DFT results

Crystal; System; Method; Remark; Average angle between the molecular tails and the surface normal [°]
bare hexagonal La2O3(0001); ordered monolayer of the sulfonic acid C6H6O3S (R-SO3H → RSO3* + H*, R = phenyl, H* on a surface anion), molecules packed at 4.99 per nm², 2 to a cell; rev-vdW-DF2; "this kind of calculation missed its lab check; such tilts were far too large; includes a rearrangement of the surface"; 12.5